Computed values

With r2SCAN+rVV10, we obtain for a Pca2_1 Hf0.5Zr0.5O2 (111) slab in vacuum (10 cation layers) (c-axis polarization, plane-by-plane Hf/Zr alternation, 1 extra F⁻ on the + surface and as many F in place of O on the − surface per 45 Å² cell) (remark: not checked against measurements) a surface stress f along the 7.14 Å cell axis (f > 0 for tension) of 4.95 N/m, a surface stress perpendicular to the 7.14 Å cell edge (tensile positive) of 3.26 N/m and an absolute in-plane shear surface stress parallel to the 7.14 Å cell edge of 0.20 N/m.